| crystal | space group | theory | result | observed |
|---|---|---|---|---|
| WNb | No. 74 | r2SCAN meta-GGA | mass per unit volume 13.66 g/cm³; energy above the lowest-energy combination of other phases 12 meV per atom; crystal binding energy relative to isolated atoms 7.25 eV atom⁻¹; N(EF) 0.57 per eV per atom | - |
| RuLaBH | No. 129 | r2SCAN meta-GGA | mass per unit volume 6.65 g/cm³; energy above the lowest-energy combination of other phases 51 meV per atom; crystal binding energy relative to isolated atoms 5.28 eV atom⁻¹; N(EF) 0.42 per eV per atom | - |
| SnZnCu2S4 | No. 82 | r2SCAN meta-GGA | mass per unit volume 4.60 g/cm³; energy above the lowest-energy combination of other phases 3 meV per atom; crystal binding energy relative to isolated atoms 3.60 eV atom⁻¹ | density 4.61 g/cm³ (tetragonal) |
| GaPt2Fe3 | No. 65 | r2SCAN+rVV10 | mass per unit volume 12.91 g/cm³; energy above the lowest-energy combination of other phases 47 meV per atom; crystal binding energy relative to isolated atoms 5.32 eV atom⁻¹; N(EF) 0.42 per eV per atom | - |